rev-vdW-DF2 on r²SCAN+rVV10 geometries run on single Br atom on freestanding graphene with one C monovacancy, at its landing site finished: net spin moment = 0.87 μB
PBE0-D3(BJ)//ωB97X-D3(BJ) run on gas-phase abstraction from In(CH3)3 by atomic chlorine to form In(CH2)(CH3)2 and HCl finished: reaction enthalpy at 298 K = -15.7 kJ/mol
rev-vdW-DF2 run on MoOF2 on Mo(110) with 10.7 preadsorbed O atoms per nm², A = 1.12 nm² (remark: the layer rearranges into a higher form than its reference, and a lower one may exist; an adsorbed state may be short-lived; the layer has a lower arrangement that the search missed) finished: net Bader charge on the adsorbate = -0.72 e, work function change on adsorption = 0.44 eV, highest harmonic wavenumber of the adsorbate = 663 cm-1
r²SCAN+rVV10 on rescaled rev-vdW-DF2 geometries run on adsorbed C atom on IrSi(011) with Si termination, axes b < a < c, 1.3 C atoms/nm², most stable site (remark: the same calculation in rev-vdW-DF2 missed its lab check on pure metals) finished: adsorption energy (C taken from gaseous CH4 minus 2 H2, negative if exothermic) = 2.89 eV
harmonic transition-state theory on optB88-vdW//rev-vdW-DF2 run on splitting of CCHCHCHCHCO* into co-products CHCHCHCHC* and CO* on the (111) face of rhodium (remark: the same calculation in rev-vdW-DF2 missed its lab check on barriers) finished: log10 of the forward rate constant in s⁻¹ (200 °C) = 6.0, log10 of the forward rate constant in s⁻¹ (300 °C) = 7.4, log10 of the forward rate constant in s⁻¹ (400 °C) = 8.4, log10 of the backward rate constant in s⁻¹ (300 °C, per site at unit coverages) = 0.0
DFT (PBEsol) run on wurtzite-structure Al0.67Sc0.33N with 8.33% of its cation sites occupied by Y, (0001) layer biaxially strained by 0%, one quasi-random Al28Sc16Y4N48 structure, one polar domain (remark: not checked against measurements) finished: piezoelectric constant e33 = 2.80 C/m², piezoelectric constant e31 = -0.77 C/m², piezoelectric constant e15 = -0.27 C/m², piezoelectric constant e31,f of a clamped film = -2.90 C/m²
scalar-relativistic ωB97M-V run on free pair of neutral magnesium and lanthanum atoms, spin treatment: unrestricted, state: lowest found (remark: unlike r2SCAN's) finished: net number of unpaired spins (0.7 Å apart) = 3, net number of unpaired spins (0.8 Å apart) = 3, net number of unpaired spins (1.1 Å apart) = 3, net number of unpaired spins (1.2 Å apart) = 3, net number of unpaired spins (1.5 Å apart) = 1, net number of unpaired spins (1.6 Å apart) = 1
r²SCAN with spin–orbit coupling run on L12 TaRh3, r2SCAN-optimized geometry finished: ballistic conductance per area (across the (001) plane) = 0.755 ×10¹⁵ S/m², ballistic conductance per area (across the (110) plane) = 0.726 ×10¹⁵ S/m², ballistic conductance per area (across the (111) plane) = 0.740 ×10¹⁵ S/m²
hybrid DFT (HSE06) run on zinc-blende InP [F-43m], Ir on In's site (remark: a charge may not be stable) finished: highest stable charge = 2 e
r²SCAN-D4//ωB97X-D3(BJ) run on the gas-phase dissociative ionization e⁻ + CuF(NH2) → CuF + NH2⁺ + 2 e⁻ (remark: not checked against measurements; the double hybrid and the other functionals disagree) finished: thermochemical threshold energy at 0 K = 14.18 eV
ωB97M(2) with measured sublimation enthalpies run on reaction Ru(Me-amd)2(CO)2(g) + Si2H6(g) → Ru(s) + 2 SiH3N(C(CH3)(NCH3))(CH3)(g) + 2 CO(g), Me-amd: N,N'-dimethylacetamidinate (remark: the same calculation in ωB97M-V missed its lab check) finished: reaction enthalpy at 298 K = 0.14 eV
B2GP-PLYP-D3(BJ)//ωB97X-D3(BJ) run on gas-phase negative ion formation via e⁻ + RuO3F → RuO2F⁻ + O (remark: not checked against measurements) finished: thermochemical threshold energy at 0 K = 0.14 eV
B3LYP-D4/C-PCM run on the second intermediate in the aqueous cleavage of the Si-N bond of Si(NHSiH3)2F-NHSiH3 (a cluster model of silicon nitride) by two HF, 3 further explicit waters, etchant at 1 mol/L, its parts already together, associative path; at this point: adduct finished: Si-N distance (bond to the leaving group) = 1.879 Å
DFT (r2SCAN) run on HfZrO4 [Pc, No. 7], F atom occupying an O lattice site paired with a W atom occupying a Hf lattice site (F_O–W_Hf), atomically ordered alloy, global-minimum geometry for each charge state q (remark: not checked against measurements) finished: relaxation volume (charge +1, Fermi level at the valence band top) = -1.8 Å³, relaxation volume (charge +1, Fermi level at the conduction band bottom) = 0.3 Å³
B2GP-PLYP-D3(BJ)//ωB97X-D3(BJ) run on gaseous SiMe2(vinyl), name: dimethyl(vinyl)silicon (remark: not checked against measurements) finished: vertical ionization energy = 6.99 eV, adiabatic ionization energy = 6.06 eV, vertical electron affinity = 0.43 eV, adiabatic electron affinity = 0.94 eV, anion vertical detachment energy = 1.45 eV
hybrid DFT (HSE06) run on O_i in low-density a-InGaZnO4 (ρ = 4.75 g/cm³), at a site where it rests at charge 0 as a peroxide ion, with O bonded to Ga at 1.94 Å, Zn at 2.21 Å, and O bonded to Ga at 2.05 Å, In at 2.21 Å, Fermi level at the conduction band minimum, against ½O2 (remark: a learned potential made the glass; not checked against measurements, and a related check on crystals missed; one site in one model) finished: formation energy (charge 0) = 0.81 eV
ωB97X-D3(BJ) run on gaseous SiH2(AsH3)⁺, doublet, rearranged, cation of: (arsine)dihydridosilicon finished: shortest Si-H distance = 1.469 Å, Si-As distance = 2.400 Å
scalar-relativistic r²SCAN run on free pair of neutral helium and bismuth atoms, spin treatment: unrestricted, state: lowest found finished: net number of unpaired spins (0.8 Å apart) = 1, net number of unpaired spins (0.9 Å apart) = 1, net number of unpaired spins (1 Å apart) = 1, net number of unpaired spins (1.1 Å apart) = 1, net number of unpaired spins (1.2 Å apart) = 1, net number of unpaired spins (1.3 Å apart) = 1
r²SCAN+rVV10 run on NH2/NH-terminated β-Si3N4(0001) (6.0 NH2 nm⁻², 6.0 NH nm⁻²), band of the scissor of NH2 bonded to Si (one mode per cell) at the reacting site after the step N-MoCl4* + NH3 → N-MoCl3(NH2)* + HCl (earlier: MoCl5 binds at N-H and loses Cl as HCl; one surface proton had also moved), simulation cell of 1.5 nm² (remark: not checked against measurements; the product may have lower forms) finished: infrared intensity (per cell, field normal to the surface) = 23 km/mol
HISS run on Mg-for-Ga substitution with extra H near the interface of a-SiO2 capping a-InGaZnO4 (model 2), 3.9 angstroms inside the InGaZnO4 (amorphous) from interface 1 (remark: one site in one model; not checked against measurements) finished: binding energy (positive if bound) relative to a free H atom (charge +1 before and after) = 3.66 eV, binding energy (positive if bound) relative to a free H atom (charge 0 before and after) = 4.93 eV, binding energy (positive if bound) relative to a free H atom (Fermi level at the VBM of amorphous InGaZnO4) = 5.72 eV, binding energy (positive if bound) relative to a free H atom (Fermi level at mid-gap of amorphous InGaZnO4) = 4.49 eV, binding energy (positive if bound) relative to a free H atom (Fermi level at the CBM of amorphous InGaZnO4) = 2.84 eV
r²SCAN+rVV10 run on a-SiO2 with 4.1 F atoms/nm², etch step (*O)2SiF2 + HF(g) + H2O(g) → (*O)SiF3 + *OH + H2O(g) (HF breaking the Si-O back bond, with H2O as the proton's relay), site: Si, initial bonds: F 1.56 Å, F 1.58 Å, O 1.60 Å, O 1.61 Å, bond broken: 1.61 Å, cell area: 1.45 nm² (remark: one patch of a glass that a learned potential made; one site of one small amorphous model; the surface is metastable, as it has a lower form) finished: change in the cell's outward dipole (after the step, with any gaseous product gone, from the surface before the step) = 0.09 e Å
r²SCAN+rVV10 run on amorphous Al2O3 with 7.2 OH per nm², MoOF4 adsorbed on a full inhibitor layer of aniline (bound by aniline + OH* → C6H6N* + H2O; 4.5 per nm²), less one molecule per cell,, 1.11 nm² cell (remark: one patch of a glass that a learned potential made; the adsorbed precursor has a lower state, perhaps behind a barrier; the slab has a lower form) finished: shortest distance from the molecule's O to an inhibitor's H = 1.96 Å, shortest distance from the molecule's F to the surface's Al = 1.83 Å, height of the precursor's Mo above the undisturbed layer's top heavy atom = -1.4 Å, net Bader charge of the adsorbed molecule = -0.73 e
harmonic transition-state theory on r²SCAN+rVV10//rev-vdW-DF2 run on bond scission in SiCl2I2* yielding SiCl2I* + I* on Si-terminated TiSi(210) (axes chosen so that b < c < a) (remark: the same calculation in rev-vdW-DF2 missed its lab check on barriers; an adsorbate has partly split; the barrier may be too low, as DFT didn't follow the whole path; it probably has a faster way to split) finished: log10 of the forward rate constant in s⁻¹ (200 °C) = 11.8, log10 of the forward rate constant in s⁻¹ (300 °C) = 11.9, log10 of the forward rate constant in s⁻¹ (400 °C) = 12.0
RPBE//rev-vdW-DF2 run on CH3CH2CHC* → CH3CHCHC* + H* on the Si-terminated Mo3Si(110) surface (remark: not checked against measurements) finished: reaction energy (each species adsorbed separately) = 0.44 eV